Simulation summary

According to r2SCAN, ZrTiBi intermetallic (I4/mmm) has a highest magnetic moment on any atom of 0.10 Bohr magnetons, a magnetic polarization J of 0.02 T, an abs((N_↑ − N_↓)/(N_↑ + N_↓)) at EF of 8 % and an energetic preference for ferromagnetism over the lowest-lying alternative ordering of 1 meV per magnetic atom.
According to PBE, lithium palladium rhodium fluoride (LiPdRhF6) (P-31c) has a highest magnetic moment on any atom of 1.24 Bohr magnetons, a magnetic polarization J of 0.00 T and an energetic preference for ferromagnetism over the lowest-lying alternative ordering of -33 meV per magnetic atom.
At the HSE06 level, CoAsO4 (P3_121) shows a highest magnetic moment on any atom of 2.98 Bohr magnetons, a magnetic polarization J of 0.17 T and an energetic preference for ferromagnetism over the lowest-lying alternative ordering of -3 meV per magnetic atom.
At the r2SCAN level, manganese cobalt boride (Mn5Co4B3) (Amm2) shows a highest magnetic moment on any atom of 3.58 Bohr magnetons, a magnetic polarization J of 2.05 T, an abs((N_↑ − N_↓)/(N_↑ + N_↓)) at EF of 10 % and an energetic preference for ferromagnetism over the lowest-lying alternative ordering of 9 meV per magnetic atom.
At the PBE level, CrCo4Al3 intermetallic (Im-3m) shows a highest magnetic moment on any atom of 1.76 Bohr magnetons, a magnetic polarization J of 0.38 T, an abs((N_↑ − N_↓)/(N_↑ + N_↓)) at EF of 99 % and an energetic preference for ferromagnetism over the lowest-lying alternative ordering of 103 meV per magnetic atom.
According to r2SCAN, LaMn2Ga2 intermetallic (I4/mmm) has a highest magnetic moment on any atom of 3.79 Bohr magnetons, a magnetic polarization J of 0.00 T, an abs((N_↑ − N_↓)/(N_↑ + N_↓)) at EF of 0.0 % and an energetic preference for ferromagnetism over the lowest-lying alternative ordering of -232.3 meV per magnetic atom.
At the r2SCAN+U level, Sr13Ni8O48P8 (C2/m) (remark: the magnetic order is undecided) shows a highest magnetic moment on any atom of 1.30 Bohr magnetons, a magnetic polarization J of 0.02 T and an abs((N_↑ − N_↓)/(N_↑ + N_↓)) at EF of 93 %.
According to r2SCAN, TiZn intermetallic (P4/mmm) has a highest magnetic moment on any atom of 0.74 Bohr magnetons, a magnetic polarization J of 0.00 T, an abs((N_↑ − N_↓)/(N_↑ + N_↓)) at EF of 0.0 % and an energetic preference for ferromagnetism over the lowest-lying alternative ordering of -4.9 meV per magnetic atom.
According to HSE06+D3, thallium nickel chloride (TlNiCl3) (Pm-3m) has a highest magnetic moment on any atom of 1.65 Bohr magnetons, a magnetic polarization J of 0.00 T and an energetic preference for ferromagnetism over the lowest-lying alternative ordering of -145 meV per magnetic atom.
At the r2SCAN level, LaMgZn2 intermetallic (Cmcm) shows a highest magnetic moment on any atom of 0.13 Bohr magnetons, a magnetic polarization J of 0.06 T and an abs((N_↑ − N_↓)/(N_↑ + N_↓)) at EF of 11 %.
According to PBE, NbMnPt2Sn2 intermetallic (I-42d) has a highest magnetic moment on any atom of 3.96 Bohr magnetons, a magnetic polarization J of 0.38 T, an abs((N_↑ − N_↓)/(N_↑ + N_↓)) at EF of 100 % and an energetic preference for ferromagnetism over the lowest-lying alternative ordering of 70 meV per magnetic atom.
At the r2SCAN+U+rVV10 level, Mo3O3Cl11 (Cm) (remark: the magnetic order is undecided) shows a highest magnetic moment on any atom of 0.39 Bohr magnetons, a magnetic polarization J of 0.03 T and an energetic preference for ferromagnetism over the lowest-lying alternative ordering of 0.0 meV per magnetic atom.